Within r2SCAN+rVV10, the reaction YCl3* + en(g) → YCl3(en)* (en = ethylenediamine) at a top Y atom (originally bonded to 5 O) on bare (111) facet of bixbyite-structured Y2O3 (1.94 nm² cell) (remark: not checked against measurements; a state may be metastable) is found to have a reaction energy of the ligand uptake step of -0.86 eV.
Within ωB97M-V//ωB97X-D3(BJ), the gas-phase protolysis ReF6 + HCOOH → Re(HCOO)F5 + HF is found to have an Eckart tunnelling factor κ at 100 °C for the highest TS of 1, an Eckart tunnelling factor κ at 200 °C for the highest TS of 1, an Eckart tunnelling factor κ at 300 °C for the highest TS of 1 and an Eckart tunnelling factor κ at 400 °C for the highest TS of 1.
Within harmonic transition-state theory on optB88-vdW//rev-vdW-DF2, the reaction CO* → C* + O* on Al-terminated D023-ZrAl3(110) (remark: the same calculation in rev-vdW-DF2 missed its lab check on barriers; no saddle was found on the path) is found to have a log10 of the forward rate constant in s⁻¹ at 200 °C of 9.1, a log10 of the forward rate constant in s⁻¹ at 300 °C of 9.6, a log10 of the forward rate constant in s⁻¹ at 400 °C of 10.0, a log10 k_b (s⁻¹ per site, unit coverages) at 300 °C of -4.9 and a log10 of the reactive sticking probability at 300 °C of 0.0.
Within DFT-HSE06, near-interfacial oxygen vacancy in the HfO2/GaAs(110) system (0.0 Å into the GaAs from interface 1, the upper (110) face of GaAs against HfO2, at a site bonded to 1 Ga + 1 Hf) (remark: one site in one model; one charge is only metastable; this method missed its lab check; includes rebonding) is found to have a vertical CTL from q = +1 to q = 0 with respect to the GaAs VBM of 0.52 eV, a structural relaxation energy after vertical charging, q = +1 to q = 0 of 0.65 eV and a ΔQ between the relaxed geometries of charge states +1 and 0 of 4.8 amu^½ Å.
the aqueous oxidation of the Si-Si bond of Si(SiH3)F2-SiH3 (a cluster model of silicon) by HO2⁻ (1 further explicit water, etchant at 1 mol/L, multistep oxidation) was studied in LC-ωPBE-D3(BJ)/SMD//B3LYP-D4 (remark: this method missed its lab check; the change with temperature is unreliable; with so few waters the barrier may be far off), where its log10 of the Eyring rate constant per bond (s⁻¹) at 80 °C and 1 M etchant equals 6.7.
Within r2SCAN on r2SCAN+rVV10 geometries, the reaction Ti-O + H2 → Ti-H + H-O of one molecule with one Ti-O bond in non-crystalline SrTiO3 (at one 1.99 Å bond picked as typical, with the attacked Ti bonded to 5 O, and the leaving O to 2 Ti and 2 Sr at angles of 86°, 97° and 101° to the bond) (remark: barely checked against measurements; a learned potential made the glass; other bonds change too; probably about 0.2 eV too low, to judge by coupled cluster on molecules; the search is unsure in glasses with a metal; reducing the cations instead may be far more favourable) is found to have a transition-state energy relative to the gas-phase molecule and pristine glass of 1.87 eV.
Within G0W0@ωB97X-D3(BJ)//ωB97X-D3(BJ), gaseous SnMe(NH2)2 (name: diamido(methyl)tin) (remark: not checked against measurements) is found to have a vertical ionization energy from occupied level 7 (counted from the HOMO, degenerate levels as one) of 11.4 eV, a vertical ionization energy from occupied level 8 (counted from the HOMO, degenerate levels as one) of 12.4 eV, a vertical ionization energy from occupied level 9 (counted from the HOMO, degenerate levels as one) of 14.2 eV, a vertical ionization energy from occupied level 10 (counted from the HOMO, degenerate levels as one) of 15.7 eV, a vertical ionization energy from occupied level 11 (counted from the HOMO, degenerate levels as one) of 15.8 eV and a vertical ionization energy from occupied level 12 (counted from the HOMO, degenerate levels as one) of 15.9 eV.
Within r2SCAN+rVV10 with HSE06 band edges, a platinum atom occupying a molybdenum lattice site in alpha-MoTe2 (remark: such peaks were too low in GaN) is found to have a luminescence band maximum for radiative capture of an electron by the defect with charge +1 of 0.55 eV.
Within DFT-r2SCAN, an In atom (neighbours O at 2.07, 2.07, 2.22 and 2.33 Å; H at 1.89 Å; nearest metal Zn at 3.08 Å; 1.89 Å from the defect) at an O vacancy holding two H (charge 0; as two H on metals; the missing O was bonded to 2 In and 2 Zn; nearest metals Zn at 2.0 Å, In at 2.1 Å, Zn at 2.5 Å, In at 2.7 Å and In at 3.4 Å) in amorphous In-Zn-O with In:Zn = 1:1 (remark: not checked against measurements; a learned potential made the glass; the structure isn't a minimum in HSE06; with the core hole its sign may differ) is found to have an initial-state In 1s core-level binding energy shift relative to the In average in the defect-free film of 0.17 eV and a defect-induced initial-state shift in the In 1s binding energy of the same atom of -0.23 eV.
Within transition-state theory on RPBE with r2SCAN+rVV10's prefactor, a Sb adatom on Zn(0001) (remark: the same calculation in r2SCAN+rVV10 missed its lab check on barriers; only a scale, as the barrier is under 3 kT) is found to have a surface-diffusion hop rate per path, lowest-barrier direction, 400 °C of 1.2e+11 s⁻¹.
Pt [Fm-3m] (in shear on (110) along [1-10], other stresses relaxed) was studied in DFT-r2SCAN (remark: a lower, probably false magnetic state was set aside), where its lowest Christoffel eigenvalue ρv² over all propagation directions at 3.5% shear strain equals 16.2 GPa.
Within HSE06 ΔSCF on r2SCAN geometries, an O atom (of a hydroxyl; neighbours Zn at 1.94 Å (which has 4 O), Zn at 1.99 Å (5 O), Zn at 2.07 Å (5 O); H at 0.991 Å; 0.99 Å from the defect) at interstitial H (charge +1; as a hydroxyl; nearest metals Zn at 2.3 Å, Zn at 2.4 Å, Zn at 2.5 Å, Ga at 2.8 Å and Zn at 2.8 Å) in amorphous In-Ga-Zn-O (In:Ga:Zn = 1:3:6) (remark: a learned potential made the glass; without the cell's charged background, about 0.2 eV higher per unit of positive charge) is found to have an E_B(O 1s) − ⟨E_B(O 1s, defect-free film)⟩ of 1.65 eV.
Pt_i in amorphous Si3N4 (charge +1, Fermi level at mid-gap, mean over cells' lowest sites) was studied in PBEsol on r2SCAN geometries (remark: not checked against measurements; a learned potential made the glass; the guest binds to a flaw of the glass in some cells), where its solution energy referenced to bulk Pt equals 2.41 eV and its insertion energy relative to an isolated Pt atom equals -4.01 eV.
As diffusion along the Σ11 (113)[1-10] symmetric tilt grain boundary in fcc Ir was studied in RPBE (remark: the same calculation in r2SCAN missed its lab check), where its ΔE_seg (reference: most stable solute site in bulk Ir, negative = segregation favored) equals -0.76 eV.
The band of the N-H stretch of weakly hydrogen-bonded NH bonded to three Ti (4 modes per cell) at the reacting site after the step N-H* + MoO2Cl2 → N-MoO2Cl* + HCl on TiN(111) terminated by a full monolayer of NH on the next-layer N sites (0.9 nm² cell) was studied in rev-vdW-DF2 (remark: such values missed their lab check in r2SCAN+rVV10; an idealized termination; the product may have lower forms), where its mean harmonic wavenumber weighted by IR intensity equals 3361 cm^-1.
Within DD-r2SCAN, Sb on Al's site in rhombohedral LaAlO3 [R-3c] (in its lowest form at each charge) (remark: rough, as the host's stress is far from linear; not checked against measurements) is found to have a lowest principal elastic dipole moment at charge +2 and E_F = E_v (positive sign: defect expands the lattice) of 14.1 eV, an elastic dipole P_mid (intermediate eigenvalue, positive for outward expansion of the crystal), charge +2, E_F = VBM of 15.3 eV and a largest principal elastic dipole component, q = +2, Fermi level referenced to and set at the VBM (positive sign for lattice dilation) of 15.3 eV.
Within harmonic transition-state theory on optB88-vdW//rev-vdW-DF2, the reaction TiCpCl3* → TiCl3* + (Cp)* on Si-terminated C54-TiSi2(111) precovered with 13.9 H per nm² (1.36 nm² cell) (remark: the same calculation in rev-vdW-DF2 missed its lab check on clean surfaces' barriers; the surface itself rearranges; may include a further rebuilding of the surface; the path may rise further; a lower path may have been missed; only an estimate, as no saddle converged; may be too fast, as any rise to the separated fragments isn't counted) is found to have a log10 of the forward rate constant in s⁻¹ at 200 °C of -9.2, a log10 of the forward rate constant in s⁻¹ at 300 °C of -5.6, a log10 of the forward rate constant in s⁻¹ at 400 °C of -3.0 and a log10 of the reactive sticking probability at 300 °C, assuming no blocking by the layer of -16.8.
A Cl atom (in Cl4W; bonded to W, and to Ni of the surface; Cl-W 2.31 Å, Cl-surface Ni 2.29 Å) of reacted WCl5 (split into Cl4W (on Ni and Si) and Cl (on Si)) on bare NiSi(010), in the setting Pnma, whose b is the shortest axis (coverage 0.89 per nm²) was studied in PBEsol ΔSCF on r2SCAN+rVV10 geometries (remark: not checked against measurements; the thin slab distorts; the surface is metastable, as it has a lower form; other products may be lower), where its Cl 2p3/2 binding energy shift relative to Cl bonded to H in gas-phase HCl (work function of the adsorbate-free surface added) equals -3.49 eV.
wurtzite-structure AlN containing 8.33 at.% indium and 8.33 at.% gadolinium relative to total cations (stress-free, one quasi-random Al40In4Gd4N48 cell, single domain) was studied in DFT-PBEsol (remark: the same calculation in r2SCAN+rVV10 missed its lab check), where its piezoelectric modulus d33 equals 7.3 pm/V, its piezoelectric modulus d31 equals -3.2 pm/V, its piezoelectric modulus d15 equals -4.4 pm/V and its effective piezoelectric coefficient d33,f of a clamped film along c equals 5.04 pm/V.
Within LAK on r2SCAN geometries, an O atom (bonded to 3 Ga; 3.11 Å from the defect) at interstitial H (charge -1; as H on metal; nearest metals Ga at 1.5 Å, Ga at 2.4 Å, Ga at 3.1 Å, Ga at 3.2 Å and Ga at 3.3 Å) in amorphous Ga2O3 (a-Ga2O3) (remark: such values missed their lab check; a learned potential made the glass; usually not the lowest form at this charge) is found to have a ¹⁷O quadrupolar coupling constant C_Q of 4.83 MHz.
An ordered monolayer of the thiol C11H24S (R-SH → RS* + ½ H2, R = undecyl) on Ni(111) (clean surface) was studied in r2SCAN+rVV10 on rev-vdW-DF2 geometries (remark: not checked against measurements; a small difference, which magnifies errors), where its incremental reaction energy per added molecule (3.85 → 4.81 nm⁻², negative if exothermic) equals -2.7 eV and its incremental reaction energy per added molecule (4.81 → 5.50 nm⁻², negative if exothermic) equals -2.7 eV.
Within LAK on r2SCAN geometries, an In atom (bonded to 6 O; 3.57 Å from the defect) at an O vacancy holding two H (charge 0; as two H on metals; the missing O was bonded to 3 In and 1 Ga; nearest metals Ga at 1.9 Å, In at 2.3 Å, In at 2.4 Å, In at 2.8 Å and Zn at 3.3 Å) in a-InGaZnO4 (low density, 5.53 g/cc) (remark: such values missed their lab check, which had only other elements; a learned potential made the glass; includes a lasting rearrangement of the glass) is found to have a C_Q (e²qQ/h) of ¹¹⁵In of 96 MHz.
Within r2SCAN+rVV10, the reaction O-H* + LaCp3 → O-La(C5H5)2* + CpH (first ligand exchange) on α-cristobalite SiO2(101) with 4.9 single silanols per nm² (1.63 nm² cell) (remark: not checked against measurements) is found to have a reactant adsorption energy (negative if bound) of -1.61 eV, a net energy change from isolated reactants to isolated products of -0.29 eV, a final-state energy with the by-product desorbed, referenced to the isolated reactants (best site found) of -1.01 eV, an energy of reaction with all products still adsorbed, relative to the isolated reactants of -1.33 eV and a ΔE for desorption of the volatile product of 1.05 eV.
Within r2SCAN with HSE06 band edges, a rhenium atom occupying a calcium lattice site in CaF2 [Fm-3m] (with the pure elements as reservoirs) (remark: not checked against measurements) is found to have a formation energy for E_F in the middle of the band gap of 9.55 eV and a most stable charge state with the Fermi level at midgap of 1 e.
Within rev-vdW-DF2//r2SCAN+rVV10, the removal of one surface atom as GeH(g) on asymmetric-dimer Si0.5Ge0.5(100)-p(2×2) dosed from the pristine state to 6.5 adsorbed HF per nm² (1.23 nm² cell) (remark: not checked against measurements; a rebuilt layer, which a real surface needn't reach; an upper bound; one random arrangement of the alloy) is found to have a minimum removal energy over the sites sampled, any ligands coming from the surface of 4.51 eV.
Within HSE06 on r2SCAN geometries, an O atom (bonded to 3 In; 2.81 Å from the defect) at interstitial H (charge +1; as a hydroxyl; nearest metals Ga at 2.4 Å, In at 2.6 Å, In at 2.7 Å, In at 2.9 Å and In at 3.1 Å) in amorphous In-Ga oxide (In:Ga = 3:1) (remark: such values missed their lab check; a learned potential made the glass) is found to have a ¹⁷O quadrupolar coupling constant C_Q of 5.17 MHz.
Within DFT-HSE06, Tc on Si's site in diamond cubic Si [Fd-3m] (net spin 2 μB at charge +1 and 1 μB at charge 0) (remark: such energies were too low in their lab check) is found to have an E_em for electron capture at q = +1 (vertical, if radiative) of 1.03 eV and a vertical optical transition energy for hole ionization at q = +1 of 0.11 eV.
the MoI* + H* → Mo* + HI* step on the Si-terminated (110) facet of Mo5Si3 was studied in r2SCAN+rVV10//rev-vdW-DF2 (remark: the same calculation in rev-vdW-DF2 missed its lab check; the path's real top is probably higher; only an estimate, as no saddle converged), where its ΔE‡ from the separately adsorbed reactants equals 3.00 eV.
Within DFT-r2SCAN, Co diffusion along the Σ19 (331)[1-10] symmetric tilt grain boundary in fcc Cu (remark: this method missed its lab check) is found to have a total activation energy for diffusion along [1-10] of 1.21 eV, a total activation energy for diffusion along [11-6] of 1.31 eV, an activation energy difference relative to bulk diffusion, along the easiest direction of -0.78 eV and a Q_gb,min − Q_bulk + E_seg of -0.79 eV.
A defect pair of a sulfur atom occupying an oxygen lattice site and a niobium atom occupying a hafnium lattice site in monoclinic HfO2 [P2_1/c] (charge 0, spin 1/2, on the O site with 3 Hf at a mean 2.08 Å, about C1 symmetry) was studied in r2SCAN on HSE06 geometries, where its N↑ − N↓ summed over all Hf atoms equals 0.06 electrons, its N↑ − N↓ summed over all Nb atoms equals 0.72 electrons, its N↑ − N↓ summed over all O atoms equals 0.19 electrons and its N↑ − N↓ summed over all S atoms equals 0.03 electrons.
Within HSE06 ΔSCF on r2SCAN+rVV10 geometries, a surface Ti atom (bonded to 5 O, and to F of the adsorbate; 0.8 Å below the adsorbate-free surface's top heavy atom) beside reacted SiF4 (split into F3Si (on O and Ti) and F (on Ti)) on clean anatase TiO2(101) (coverage 0.86 per nm²) (remark: its lab check passed, but had no case like this; other products may be lower; less sure for a transition metal in a compound) is found to have a Ti 2p3/2 binding energy shift relative to the substrate peak of -0.13 eV.
A tungsten interstitial in Al7BN8 [Cm] (an ordered alloy) was studied in DFT-r2SCAN (remark: this charge state isn't settled), where its distance between W and its nearest neighbor N in the +6 charge state equals 1.80 Å, its distance between W and its nearest neighbor N in the +5 charge state equals 1.79 Å, its distance between W and its nearest neighbor B in the +2 charge state equals 1.95 Å, its distance between W and its nearest neighbor B in the +1 charge state equals 1.89 Å, its distance between W and its nearest neighbor B in the 0 charge state equals 1.83 Å and its distance between W and its nearest neighbor B in the -1 charge state equals 1.85 Å.